dual cation-doped m-ZrO2 (P21/c) with Y on 12.5% and Ce on 6.25% of cation sites and charge-compensating vacancies on 3.12% of O sites, stress-free, one quasi-random Zr26Y4Ce2O62 cell / DFT-LDA (remark: not checked against measurements) / mean optical dielectric constant 5.21
the reaction C2* → 2 C* on Ir(211) / rev-vdW-DF2 / TS bond distance of the cleaving C–C bond 2.25 angstrom / abs(ν_imag) at the TS, rigid slab 312 cm^-1 / q_Bader(ads) at the TS -0.77 e / ΔE_ZPE‡ for the forward reaction -0.04 eV
gaseous Ru(EtCp)Me⁺, doublet, cation of: (ethylcyclopentadienyl)(methyl)ruthenium / ωB97X-D3(BJ) / Ru partial atomic charge (Hirshfeld) 0.60 e / Hirshfeld charge of the ethylcyclopentadienyl group 0.43 e / Hirshfeld fragment charge of the CH3 ligand -0.02 e / Hirshfeld atomic spin population of ruthenium 0.82 / Hirshfeld spin population on the ethylcyclopentadienyl ligand 0.08 / Hirshfeld spin population on CH₃ 0.10
the gas-phase dissociative ionization e⁻ + HfCpBr2 → HfCpBr⁺ + Br + 2 e⁻ / B2GP-PLYP-D3(BJ)//ωB97X-D3(BJ) (remark: not checked against measurements) / 0 K thermochemical threshold energy 11.10 eV
CoCp(CO)2 adsorbed on 4H-SiC(0001), with one OH on each top Si atom, coverage 1.02 per nm², intact / ωB97M-V//r2SCAN+rVV10 (remark: not checked against measurements; an idealized termination) / binding energy to the surface (negative if bound) -0.61 eV
amorphous HfO2 with 6.7 OH per nm², H2O adsorbed on a full inhibitor layer of benzenethiol (bound by PhSH + OH* → C6H5S* + H2O; 4.2 per nm²), 1.19 nm² cell / transition-state theory on optB88-vdW//r2SCAN+rVV10 (remark: r2SCAN+rVV10 missed its lab check on layers' densities and losses; one patch of a glass that a learned potential made) / Arrhenius activation energy Ea,des for desorption of the intact molecule, T = 250 °C 0.94 eV / common logarithm of k_des in s⁻¹ for the molecularly adsorbed species leaving intact at 150 °C 5.3 / common logarithm of k_des in s⁻¹ for the molecularly adsorbed species leaving intact at 250 °C 7.4 / common logarithm of k_des in s⁻¹ for the molecularly adsorbed species leaving intact at 350 °C 8.9 / common logarithm of k_des in s⁻¹ for the molecularly adsorbed species leaving intact at 450 °C 9.9
amorphous WO3 slab with a surface OH density of 4.1 per nm², modeling the native oxide on tungsten, reaction O-H* + RuO4 → O* and (RuO4·H)*, 1.46 nm² cell, gas at 10 Pa / transition-state theory on r2SCAN+rVV10 (remark: this method missed its lab check on sticking probabilities; one patch of a glass that a learned potential made; the product can fall back, so it assumes a further step that takes 1 s; with estimated vibrations) / log10(net TOF / s⁻¹) at 150 °C, without competing reactions -17.5 / log10(net TOF / s⁻¹) at 250 °C, without competing reactions -16.4 / log10(net TOF / s⁻¹) at 350 °C, without competing reactions -15.6 / log10(net TOF / s⁻¹) at 450 °C, without competing reactions -15.0
Si–N bond-breaking reaction between OH⁻ and a cluster mimicking silicon nitride (SiF3-NH2) under aqueous conditions, 3 further explicit waters, etchant at 1 mol/L, associative path / DLPNO-CCSD(T)/CBS//B3LYP-D4 plus ωB97M-V/SMD solvation (remark: this method missed its lab check; in ωB97M-V/SMD it lies below a neighboring minimum, so is no barrier from that side) / G(TS2, 2 H transfers) − G(separated reactants) at 25 °C 19.7 kJ mol⁻¹ / ΔG‡ of TS4 (H transfer) measured from the separated reactants at 25 °C -41.4 kJ mol⁻¹
oxygen vacancy in amorphous In–Ga–Zn–O (In:Ga:Zn = 1:4:1), 174-atom sample no. 5 / HISS + transition-state theory with r2SCAN prefactors (remark: a learned potential made the glass; not checked against measurements; the highest saddle's energy is only estimated) / activation energy of the defect's diffusivity at charge +2, 100 to 400 °C 1.90 eV / log D0 (base 10, D0 in cm²/s) from the Arrhenius relation D = D0 exp(-Ea/kT), q = +2, 100 to 400 °C -0.5
thermal ALD of NiSi2 on Si-terminated NiSi2(111) from Ni(CH2CHCH2)Cp, then SiH4, then H2, doses: 10 Pa for 2 s then 100 Pa for 10 s then 100 Pa for 10 s, with 5 s purges / a mean-field microkinetic model on rev-vdW-DF2 (worse than guessing on published processes) (remark: this model missed its lab check; growth from the precursor alone may be false; the model has no sink for the precursor's carbon, so any that stays limits growth; no growth of NiSi2, with solid C favoured; that may be false, as this functional puts deposition too far uphill; not yet steady; deposition starts late, within 200 more cycles) / net number of Ni atoms deposited per unit area per cycle at 200 °C 0.11 atoms/nm² / net number of Si atoms deposited per unit area per cycle at 200 °C 0.066 atoms/nm²
Hf(NEt2)4 adsorbed on α-cristobalite SiO2(101) with 4.9 single silanols per nm², coverage 0.61 per nm², intact / r2SCAN+rVV10 (remark: at best metastable, as a reacted form is lower in r2SCAN+rVV10) / O-H(surf)···N hydrogen bond length (shortest, H···N) 1.78 angstrom / largest change in Hf-N bond length on adsorption 0.035 angstrom / largest change in C-N bond length on adsorption 0.015 angstrom
shorted FeCAP made of (001)-oriented Pca21 Hf0.5Zr0.5O2 and Mo(110) electrodes, 8 cation planes thick, ordered alloy, bcc Mo strained to fit the film, abrupt single-domain model, polarization counted from cubic fluorite, with 1/2 N added for each outermost cation at its top interface / LDA on r2SCAN+rVV10 geometries (remark: not checked against measurements; such voltages were far off in lab checks, mostly with the wrong sign) / built-in voltage (ΦBn,top − ΦBn,bottom)/q at D = 0 -0.02 V
one indium atom on an unsupported 1T-HfS2 monolayer with two sulfur vacancies, one on each side, at the closest possible distance / rev-vdW-DF2 on r2SCAN+rVV10 geometries (remark: not checked against measurements; assumes that the spin changes freely) / penetration barrier through the sheet from the landing site 1.75 eV
reaction Al(Me-amd)(CH3)* → Al(CH3)* + Me-amd* on Al-terminated θ-CuAl2(001), Me-amd: N,N'-dimethylacetamidinate / RPBE//rev-vdW-DF2 (remark: this method puts whole depositions too far uphill) / energy of reaction with all species adsorbed separately -0.17 eV
BHCl2 adsorbed on Ni(111) / optB88-vdW//rev-vdW-DF2 (remark: the same calculation in rev-vdW-DF2 missed its lab check on binding energies) / harmonic-oscillator adsorption free energy at 10 Pa, 200 °C -0.17 eV / harmonic-oscillator adsorption free energy at 10 Pa, 300 °C 0.09 eV / harmonic-oscillator adsorption free energy at 10 Pa, 400 °C 0.34 eV
Ta–N bond breaking by HF2⁻(aq) in the TaO(OH)2-NHTaO(OH)2 cluster model of an oxidized Ta nitride surface, 3 further explicit waters, etchant at 1 mol/L, a path on which the metal first binds the new group / LC-ωPBE-D3(BJ)/SMD//B3LYP-D4 (remark: this method missed its lab check; the metal has fewer neighbors than in many solids, so may react far more easily than its film; the metal may hold too few waters; ωB97M-V's barriers on metals are below measured ones; forms with a further bridge, which can be much lower, were left out) / largest free energy barrier at 25 °C measured from the reactants or any preceding minimum 53.6 kJ mol⁻¹ / log10(k_Eyring/s⁻¹) per bond at 25 °C with 1 mol/L etchant 3.4
[TiOCl3(OH)]²⁻(aq), distorted square pyramidal, singlet / ωB97M-V/SMD//B3LYP-D4 with no outer waters / intrinsic atomic orbital partial charge on titanium 1.18 e / IAO charge per coordinated Cl (avg.) -0.63 e / net IAO charge on coordinated hydroxide -0.54 e / oxo oxygen partial charge from intrinsic atomic orbital analysis -0.74 e / most positive H atomic charge (IAO) 0.380 e
(2×1) Si(100) with H on every dimer atom, one each, etch step (*Si)2(*SiH)SiH + MeOH(g) → (*Si)2(*SiH)Si(OCH3) + H2(g) (MeOH replacing H), 1.18 nm² cell / transition-state theory on r2SCAN+rVV10 (remark: this method missed its lab check on barriers) / log10 of the reaction rate per free site (s⁻¹) from the gas at 1 Torr and 25 °C -17.1 / log10 of the reaction rate per free site (s⁻¹) from the gas at 1 Torr and 250 °C -9.1 / log10 of the reaction rate per free site (s⁻¹) from the gas at 1 Torr and 600 °C -4.7 / log10(k/s⁻¹) from the adsorbed state at 25 °C -11.0 / log10(k/s⁻¹) from the adsorbed state at 250 °C -1.4 / log10(k/s⁻¹) from the adsorbed state at 600 °C 3.7
isolated C⁰–Tc⁰ atom pair, lowest electronic state found, spin-unrestricted / scalar-relativistic LDA (remark: unlike r2SCAN's) / difference between the numbers of majority- and minority-spin electrons at 1.3 Å 1
a-Si3N4 surface bearing 4.3 NH2 groups and 4.3 NH groups per nm², reaction N-H* + HfCp(NMe2)3 → N-Hf(C5H5)(NMe2)2* + HNMe2 (HfCp(NMe2)3 = (cyclopentadienyl)tris(dimethylamido)hafnium) at a full inhibitor layer of CF3COOH (bound by CF3COOH + NH2* → C2O2F3* + NH3; 3.4 per nm²), less one molecule per cell,, 1.16 nm² cell / HSE06-D3(BJ)//r2SCAN+rVV10 (remark: not checked against measurements; its edge-sharing tetrahedra may be unusually reactive; one patch of a glass that a learned potential made; the slab has a lower form) / adsorbed-product state energy with respect to the isolated reactants 0.67 eV / ΔE, separated reactants → separated products 0.00 eV
InGaZnO4 in the amorphous state, O atom (neighbours Ga at 1.80 Å (which has 4 O), Zn at 1.87 Å (4 O), In at 2.20 Å (6 O); 3.53 Å from the defect) at an O vacancy (charge 0; the missing O was bonded to 1 Ga and 2 Zn; nearest metals Zn at 1.8 Å, Zn at 2.4 Å, Ga at 3.5 Å, Zn at 3.6 Å and Zn at 3.6 Å), 1 eV broadening, energy scale calibrated to ZnO's measured peak / r2SCAN with a full core hole (remark: such values missed their lab check; a learned potential made the glass; it may ionize in a larger cell; includes a lasting rearrangement of the glass) / oxygen K-edge XAS onset (0.25 Mb cross-section threshold) 532.03 eV / centroid energy of the O K-edge absorption spectrum between 528 and 548 eV 538.69 eV / photon energy of the 1st of 2 absorption maxima at the oxygen K edge 535.7 eV / energy of the 2nd of 2 maxima in the oxygen K-edge X-ray absorption spectrum 538.7 eV
the gas-phase dissociation TaCl5(NHMe2)⁺ (in loosely held pieces) → TaCl4(NHMe2) + Cl⁺ / ωB97M-V//ωB97X-D3(BJ) (remark: not checked against measurements) / reaction energy for dissociation at 0 K 7.52 eV
gaseous Zn(SiMe3), name: (trimethylsilyl)zinc / ωB97M-V//ωB97X-D3(BJ) / cation relaxation energy (E_relaxed − E_neutral geometry) -0.35 eV / anion relaxation energy (E_relaxed − E_neutral geometry) -0.24 eV
cubic diamond (C), substitutional Ga atom adjacent to a C vacancy, in the lowest form on its migration path / HSE (remark: depends on the cell's size; the same calculation in r2SCAN missed its lab check) / lowest diagonal component of the elastic dipole tensor in its principal axes, for charge state -2 and a Fermi level at the valence band edge (positive if it swells the crystal) -10.7 eV / median eigenvalue of Pij for q = -2 and EF = Ev (positive = lattice expansion) 27.9 eV / highest principal component of the elastic dipole tensor, P_max (charge state -2, Fermi level at the valence band maximum, positive for expansion of the host) 35.2 eV